First-principles data

With DFT (r2SCAN), we obtain for Tl2BaO4 [Fd-3m, No. 227] a m*_DOS (electrons) of 0.36 m_0, a conduction band effective density of states Nc at 300 K of 5.5e+18 cm⁻³, a spacing of the two lowest CBs of 2.98 eV, a mh* of 3.4 m_0, a hole density-of-states effective mass of 11 m_0 and an effective DOS Nv (T = 300 K) of 9.1e+20 cm⁻³.
Calculations on Na2Y3(TeO3)4Cl3 [C2/c, No. 15] with DFT (r2SCAN) yield a m*_DOS (electrons) of 2.3 m_0, a conduction band effective density of states Nc at 300 K of 8.8e+19 cm⁻³, a spacing of the two lowest CBs of 0.00 eV, a mh* of 3.4 m_0, a hole density-of-states effective mass of 5.3 m_0 and an effective DOS Nv (T = 300 K) of 3.1e+20 cm⁻³.
Calculations on RbCuCdF6 [Imma] with DFT (r2SCAN) yield a m*_DOS (electrons) of 8.0 m_0, a conduction band effective density of states Nc at 300 K of 5.7e+20 cm⁻³, an energy offset of the next same-spin conduction band of 0.44 eV, a mh* of 5.2 m_0, a hole density-of-states effective mass of 7.4 m_0 and an effective DOS Nv (T = 300 K) of 5.1e+20 cm⁻³.
Calculations on CdMnO3 [R-3, No. 148] with r2SCAN+U yield a m*_DOS (electrons) of 4.4 m_0, a conduction band effective density of states Nc at 300 K of 2.3e+20 cm⁻³, an energy offset of the next same-spin conduction band of 0.26 eV, an energy separation to the opposite-spin conduction band minimum of 0.94 eV, a mh* of 3.3 m_0 and a hole density-of-states effective mass of 6.3 m_0.
Calculations on SbS24I3 [R3m] with r2SCAN+rVV10 yield a m*_DOS (electrons) of 5.0 m_0, a conduction band effective density of states Nc at 300 K of 2.8e+20 cm⁻³, a spacing of the two lowest CBs of 0.00 eV, a mh* of 2.9 m_0, a hole density-of-states effective mass of 6.8 m_0 and an effective DOS Nv (T = 300 K) of 4.5e+20 cm⁻³.
With r2SCAN+U, we obtain for Rb4La3CeO8 [R-3m, No. 166] a m*_DOS (electrons) of 1.1 m_0, a conduction band effective density of states Nc at 300 K of 2.7e+19 cm⁻³, an energy offset of the next same-spin conduction band of 0.00 eV, an energy separation to the opposite-spin conduction band minimum of 0.02 eV, a hole density-of-states effective mass of 14 m_0 and an effective DOS Nv (T = 300 K) of 1.3e+21 cm⁻³.
With DFT (r2SCAN), we obtain for BaTi(AsO4)2 [P-3, No. 147] a m*_DOS (electrons) of 7.8 m_0, a conduction band effective density of states Nc at 300 K of 5.5e+20 cm⁻³, a spacing of the two lowest CBs of 0.22 eV, a mh* of 4.2 m_0, a hole density-of-states effective mass of 8.6 m_0 and an effective DOS Nv (T = 300 K) of 6.3e+20 cm⁻³.
With r2SCAN+rVV10, we obtain for RbKCa2Sb2 [P4mm, No. 99] a m*_DOS (electrons) of 0.74 m_0, a conduction band effective density of states Nc at 300 K of 1.6e+19 cm⁻³, a spacing of the two lowest CBs of 0.16 eV, a mh* of 3.0 m_0, a hole density-of-states effective mass of 9.3 m_0 and an effective DOS Nv (T = 300 K) of 7.1e+20 cm⁻³.